TiN/Al0.67Sc0.33N/TiN stack in short circuit ((0001)-oriented wurtzite film, Ti-terminated (111) electrodes), 8 cation planes thick, ordered alloy with zigzag chains of the rarer cation, rock-salt TiN strained to fit the film, abrupt single-domain model, polarized from bottom to top, with one added H atom in the layer of cation plane 4 from the bottom, one per 55 Å², neutral cell, planes counted from the interface that the polarization points away from / r2SCAN+rVV10 (remark: not checked against measurements; the electrode is strained by up to 5.6%) / out-of-plane polar cation–anion displacement δ_z in cation plane 7: 0.56 Å / out-of-plane polar cation–anion displacement δ_z in cation plane 8: 0.60 Å